Within r²SCAN+rVV10, a C atom (bonded to H, 2 C and Hf; one of 8 alike) of intact adsorbed Hf(MeCp)2Me(OMe) on OH-terminated m-HfO<sub>2</sub>(-111) (terminal OH: 2.3 nm⁻², bridging OH: 2.3 nm⁻²) (adsorbed at an areal density of 0.76/nm²) is found to have a bond length C-H of 1.08 Å, a shortest bond length C-C of 1.41 Å, a longest bond length C-C of 1.42 Å, a bond length C-Hf of 2.51 Å and a height above the adsorbate-free surface's top heavy atom of 4.0 Å. Within r²SCAN+rVV10, a C atom (bonded to H and 2 C, and to Si of the surface; one of 4 alike) of intact adsorbed benzene on bare Si(100) in the p(2×2) buckled-dimer reconstruction (adsorbed at an areal density of 0.85/nm²) is found to have a bond length C-H of 1.09 Å, a shortest bond length C-C of 1.49 Å, a longest bond length C-C of 1.57 Å, a bond length C-Si (to the surface) of 1.96 Å and a height above the adsorbate-free surface's top heavy atom of 1.4 Å. A C atom (in C2H6AlO3; bonded to 2 H, O and Al) of the adsorbed product of the step O-AlMe2* + O3 → O-AlMe(CH2-OOOH)* (earlier: AlMe3 monomer binds at O-H and loses Me as CH4) on α-cristobalite SiO2(101) with 4.9 single silanols per nm² (coverage 0.61 per nm²) was studied in r²SCAN+rVV10 (remark: the product may have lower forms), where its bond length C-H equals 1.10 Å, its bond length C-O equals 1.46 Å, its bond length C-Al equals 2.00 Å and its height above the adsorbate-free surface's top heavy atom equals 2.3 Å. A C atom (in C6H12; bonded to H and 2 C, and to Ru of the surface; C-C 1.49 to 1.53 Å, C-surface Ru 2.17 Å) of reacted 3-hexyne (turned into C6H11 (with H from the slab, on H and Ru)) on H-covered Ru(0001) (θ = 1 ML, fcc sites) (adsorbed at an areal density of 0.99/nm²) was studied in r²SCAN+rVV10 (remark: other products may be lower), where its bond length C-H equals 1.10 Å and its height above the adsorbate-free surface's top heavy atom equals 2.1 Å. Within r²SCAN+rVV10, a C atom (in C8H13Pt; bonded to H, 2 C and Pt, and to Mo of the surface) of the adsorbed product of the step Pt(MeCp)Me3 → Pt(MeCp)Me2* + Me* on clean Mo(110) (adsorbed at an areal density of 0.89/nm²) (remark: the product may have lower forms) is found to have a bond length C-H of 1.09 Å, a shortest bond length C-C of 1.54 Å, a longest bond length C-C of 1.57 Å, a bond length C-Pt of 2.14 Å, a bond length C-Mo (to the surface) of 2.21 Å and a height above the adsorbate-free surface's top heavy atom of 2.4 Å. Within r²SCAN+rVV10, a C atom (bonded to H and 2 C; C-C 1.36 to 1.47 Å; one of 2 alike) of intact adsorbed MgCp2 on Ir(111), with a quarter layer of O in fcc hollows (2×2) (coverage 0.98 per nm²) (remark: partly dissociated, with a bond stretched by over 18%) is found to have a bond length C-H of 1.08 Å and a height above the adsorbate-free surface's top heavy atom of 1.7 Å. A C atom (bonded to H and 2 C, and to 2 W of the surface) of intact adsorbed Ru(EtCp)2 on clean W(110) (adsorbed at an areal density of 0.88/nm²) was studied in r²SCAN+rVV10 (remark: partly dissociated, with a bond stretched by over 18%), where its bond length C-H equals 1.17 Å, its shortest bond length C-C equals 1.49 Å, its longest bond length C-C equals 1.51 Å, its shortest bond length C-W (to the surface) equals 2.30 Å, its longest bond length C-W (to the surface) equals 2.40 Å and its height above the adsorbate-free surface's top heavy atom equals 1.9 Å. A C atom (in C6H18N3Zr; bonded to 3 H and N; one of 6 alike) of the adsorbed product of the step O-H* + Zr(NMe2)4 → O-Zr(NMe2)3* + HNMe2 on hydroxylated α-Al<sub>2</sub>O<sub>3</sub> (0001) facet with bridge-bonded OH at a surface concentration of 15.3/nm² (adsorbed at an areal density of 0.73/nm²) was studied in r²SCAN+rVV10 (remark: the product may have lower forms), where its bond length C-H equals 1.10 Å, its bond length C-N equals 1.45 Å and its height above the adsorbate-free surface's top heavy atom equals 4.2 Å.